Calculated properties

cyclo[CCCHCHCH]* + * → cyclo[CCCCHCH]* + H* on Ti5Si3(0001) (Si/Ti-terminated) | harmonic transition-state theory on rev-vdW-DF2 (remark: this method missed its lab check on barriers; the program warned about an electronic state) | log10 of the rate constant of the forward reaction in s⁻¹ at 200 °C: 0.8 | log10 of the rate constant of the forward reaction in s⁻¹ at 300 °C: 2.9 | log10 of the rate constant of the forward reaction in s⁻¹ at 400 °C: 4.4 | log10 of the reverse rate coefficient in s⁻¹ per surface site at 300 °C, for unit coverages of the reacting species: -6.4
fluorinated (111) face of bixbyite-structured Y2O3 carrying 3.1 bridging fluorine atoms per square nanometer, C atom (in C3H9Si; bonded to 3 H and Si; C-Si 1.85 Å) of reacted SiMe3Cl (split into C3H9Si (on O) and Cl (on Y)), θ = 0.52 nm⁻² | r²SCAN on r²SCAN+rVV10 geometries (remark: other products may be lower) | C Bader charge (ground state): -0.78 e | final-state Bader charge of C, including the core-hole charge: -1.44 e | Bader electrons gained by the adsorbate upon core-hole creation (overestimates the charge transfer): 0.12
unmodified GaN (10-10) surface, ordered monolayer of the carboxylic acid C12H22O2 (R-COOH → RCOO* + H*, R = undec-10-enyl, H* on a surface anion), 4.06 molecules/nm², 2 per cell | rev-vdW-DF2 (remark: this kind of calculation missed its lab check; such changes were mostly too negative) | coating-induced vacuum level shift without band bending: -0.72 eV
amorphous-phase InGaZnO4, Zn atom (bonded to 4 O; 3.87 Å from the defect) at an O vacancy with one H 2.3 Å away (charge -1; as H on metal; the missing O was bonded to 1 In and 2 Ga; the metals nearest to the vacant site are Ga at 1.5 Å, Zn at 1.6 Å, Zn at 2.3 Å, Ga at 2.5 Å and Ga at 3.0 Å) | DFT-r2SCAN (remark: such values missed their lab check; a learned potential made the glass; metals trap two of the electrons, and in HSE06 such forms are almost never as stable as charge +1; the sign means little, as η is near 1) | ⁶⁷Zn quadrupolar coupling constant C_Q: 19.7 MHz | quadrupolar asymmetry parameter η_Q: 0.96
near-interface Hf-O bond in amorphous HfO2 on 1L MoS2, 2.1 Å into the amorphous HfO2 from interface 1, total charge 0, reaction: Hf-O + HF → Hf-F + H-O | r²SCAN+rVV10 (remark: one path at one site in one model; the start was held apart, and is no minimum; a doubtful saddle; no saddle lies above both ends; not checked against measurements) | forward activation energy: 0.00 eV
amorphous InGaZnO_x (In/Ga/Zn molar ratio 2/1/3), In atom (bonded to 6 O; 3.77 Å from the defect) at an O vacancy (charge 0; the missing O was bonded to 3 In and 1 Zn; nearest metals In at 1.9 Å, Zn at 2.3 Å, In at 2.4 Å, In at 2.5 Å and Zn at 2.8 Å) | DFT-r2SCAN (remark: not checked against measurements; a learned potential made the glass; it may ionize in a larger cell; with the core hole its sign may differ) | initial-state indium 1s core-electron binding energy minus its mean value in the film without defects: 0.02 eV | In 1s binding energy shift in the initial-state approximation, relative to the same atom without the defect: -0.09 eV
isolated Ru adatom at the A-type step (square microfacet) of Ru(0001), with every third edge site occupied by Co | DFT-PBEsol (remark: the same calculation in r2SCAN+rVV10 missed its lab check on metal adatoms; functionals disagree on its spin; the added element's arrangement is assumed) | adsorption energy of the adatom attached to the step from the lower terrace, free-atom reference (negative = bound): -7.364 eV
single zinc adatom on the chlorine-terminated (111) surface of silicon (one chlorine atom per top-layer atom) | r²SCAN+rVV10 | d(ad–Cl), shortest, most stable site: 3.75 angstrom | height above the topmost atom of the clean surface at the most stable adsorption site: 3.04 angstrom | q_Bader at the most stable adsorption site: 0.03 e | Hirshfeld spin moment (absolute value) of the adsorbed atom at its global-minimum adsorption site: 0.00 μ_B
manganese at a Σ5 (001) twist grain boundary in face-centered cubic iridium, 1.35 solute atoms/nm² | RPBE (remark: the same calculation in r2SCAN missed its lab check; the functionals disagree on the sign) | most negative segregation energy among the sites, from the most stable site in bulk Ir (negative = attractive): -0.09 eV
bare RuO2(110), ordered monolayer of the amine C4H11N (R-NH2 → RNH2*, R = butyl), 3.4 molecules per nm², 2 per cell | rev-vdW-DF2 (remark: this kind of calculation missed its lab check; r2SCAN+rVV10's magnetism here may be an artefact; without spin, though the layer may be magnetic) | SAM thickness (uncoated surface's top atom to molecules' top atom, H atoms excluded): 4.1 angstrom
the reaction Si2H6* → SiH3SiH2* + H* on Mo(321) precovered with 10.8 F per nm², 1.11 nm² cell | RPBE//rev-vdW-DF2 (remark: an adsorbate has partly split; an adsorbed state may be short-lived; it may split as it lands; the saddle is mainly another motion than the bond's breaking; the reactant is unbound in this method, so this means little) | energy barrier for the surface reaction from the adsorbed initial state: 0.09 eV
AsGa, Au incorporated on the Ga sublattice (Au_Ga), charge 0, spin 1, about C3v symmetry, nucleus: Ga with 4 As at 2.43 to 2.46 Å, 3.97 Å from the atom with the most spin, mean of 3 alike | PBEsol on HSE06 geometries (remark: the ground state is unsure; sensitive to the k-mesh; rough, as it's sensitive to the k-mesh; the isotropic part lacks core polarization) | ⁶⁹Ga isotropic hyperfine coupling: 12.2 MHz | ⁶⁹Ga anisotropic hyperfine parameter b (A∥ = a + 2b): 2.11 MHz
cubic Al2MgO4 (space group Fd-3m, no. 227), spinel-type structure, shear on the (111) plane in the [1-10] direction, remaining stresses relaxed to zero | DFT-r2SCAN | shear force per unit deformed area at 21% shear strain: 11.5 GPa | shear force per unit deformed area at 24.5% shear strain: 12.5 GPa
RuCp2 adsorbed on bare NiO(100), coverage 0.73 per nm², intact | r²SCAN+rVV10 (remark: no Hubbard U) | substrate deformation energy E_def,sub: 0.05 eV | E_def(adsorbate): 0.01 eV | ΔE_int of the deformed adsorbate and slab: -0.88 eV | nonlocal correlation contribution to the adsorption energy (dispersion): -0.48 eV
hydroxylated α-Al2O3(0001) surface with 15.3 nm⁻² of bridging OH, reaction O-H* + BMe3 → O-BMe2* + CH4 (first ligand exchange), simulation cell of area 1.37 nm² | r²SCAN+rVV10 | zero-point correction to the barrier height measured from the adsorbed reactants: 0.02 eV | ΔZPE (separated reactants → transition state): 0.08 eV | ZPE correction to the pre-reaction adsorption energy: 0.06 eV | zero-point vibrational energy (ZPVE) correction to the energy of reaction, from separated reactants to separated products: 0.01 eV
amorphous In-Ga-Zn oxide (In:Ga:Zn = 3:2:1), Ga atom (bonded to 5 O; 3.32 Å from the defect) at an O vacancy (charge +2; the missing O was bonded to 1 In, 1 Ga and 1 Zn; nearest metals Ga at 2.1 Å, Zn at 2.1 Å, In at 2.2 Å, Ga at 3.1 Å and Ga at 3.3 Å) | DFT-r2SCAN (remark: not checked against measurements; a learned potential made the glass; without the cell's charged background, about 0.2 eV higher per unit of positive charge; with the core hole its sign may differ) | initial-state gallium 1s core-electron binding energy minus its mean value in the film without defects: 0.29 eV | Ga 1s binding energy shift in the initial-state approximation, relative to the same atom without the defect: 0.23 eV